Q: What does RPBE on rescaled rev-vdW-DF2 geometries give for subsurface C interstitial in Al-terminated γ-TiAl(110) (indices of the four-atom cell, 1.5 C atoms/nm², most stable site up to 2.15 Å deep) (remark: the same calculation in rev-vdW-DF2 missed its lab check on pure metals)?
A: The absorption energy (C taken from gaseous CH4 minus 2 H2, negative if exothermic) is 0.75 eV and the energy relative to C on the surface is -0.82 eV.

Q: What does r²SCAN+rVV10 on rescaled rev-vdW-DF2 geometries give for subsurface interstitial Cl under the Cu(100) surface (1.7 Cl atoms/nm², most stable site 2.15 to 4.3 Å deep) (remark: the same calculation in rev-vdW-DF2 missed its lab check on pure metals; metastable, as a structure with a displaced host atom lies over 1 eV lower)?
A: The absorption energy (Cl taken from gaseous HCl minus ½ H2, negative if exothermic) is 4.79 eV and the energy relative to Cl on the surface is 6.30 eV.